Calculated properties

With PBEsol, we obtain for Ca2 Pd3 Sc1 [P4/mmm] a formation enthalpy of -0.72 eV/atom.
With r2SCAN+SOC, we obtain for Ga1 Hf4 Si1 [I422] a formation enthalpy of -0.63 eV/atom.
Calculations on As2 Sc3 [Pnma] with LDA (remark: doubtful: it includes the strain energy of another functional's geometry) yield a formation enthalpy of -1.28 eV/atom.
With PBEsol, we obtain for Ca1 Ge2 O8 Sr3 [Amm2] (remark: doubtful: it relaxed to a cell whose proportions differ from the given one's by over 8%) a formation enthalpy of -2.57 eV/atom.
With OFR2, we obtain for Al1 Ga1 Ni12 Ti2 [I4/mmm] (remark: doubtful: it includes the strain energy of another functional's geometry) a formation enthalpy of -0.45 eV/atom.
With PBEsol, we obtain for Pb1 Sn1 Te8 Zn4 [Amm2] a formation enthalpy of -0.22 eV/atom.
With PET-OMat-S (machine-learned potential), we obtain for ordered In0.5Ga0.5P [P3m1] a formation enthalpy of -0.29 eV/atom.
With r2SCAN, we obtain for La1 Se5 Y4 [R-3m] a formation enthalpy of -2.08 eV/atom.
Calculations on Rb2LiCrI6 [P-3m1] with PBEsol yield a formation enthalpy of -1.18 eV/atom.
With r2SCAN+rVV10, we obtain for As1 Hf4 Mg4 Sb3 [Amm2] (remark: doubtful: it includes the strain energy of another functional's geometry) a formation enthalpy of -0.50 eV/atom.
Calculations on B1 Cl2 H8 In1 Na4 O8 [P-4m2] with mBEEF yield a formation enthalpy of -1.61 eV/atom.
Calculations on Ag1 Al3 Co1 Ni1 [I4/mmm] with LDA yield a formation enthalpy of -0.46 eV/atom.